First-principles data

crystal; space group; system; theory; remark; result
HfCo₆Ga₅ (010) surface; Cmmm; 18.3 Å film; HSE06; -; "density of states within about 0.2 eV of the Fermi level 0.236 states/eV per atom; spin polarisation near the Fermi level -15.32 %; largest spin moment on one atom 1.831 μB"
TaWO₄ (100) surface; Pmn2₁; 8.3 Å film; PBEsol; doubtful: this method may have relaxed the cell to another structure than the given one; density of states within about 0.2 eV of the Fermi level 0.423 states/eV per atom
NbRhNi₂ (001) surface; Pmmn; 9.2 Å film; LDA; -; density of states within about 0.2 eV of the Fermi level 0.801 states/eV per atom
PdNiIn₃ (101̄0) surface; P3̄m1; 3.8 Å film; LDA; doubtful; density of states within about 0.2 eV of the Fermi level 0.768 states/eV per atom
Ba₂Pt₆SiAs (112̄0) surface; R3̄m; 13.4 Å film; HISS; -; density of states within about 0.2 eV of the Fermi level 0.116 states/eV per atom
SrCuO₂ (100) surface; Cmcm; 3.6 Å film; PBEsol; -; density of states within about 0.2 eV of the Fermi level 0.233 states/eV per atom
TiV₂N (100) surface; P4/nmm; 9.0 Å film; rev-vdW-DF2; -; density of states within about 0.2 eV of the Fermi level 0.967 states/eV per atom
RuNi₄Al₅ (110) surface; P4/mmm; 4.1 Å film; HSE06; -; density of states within about 0.2 eV of the Fermi level 0.410 states/eV per atom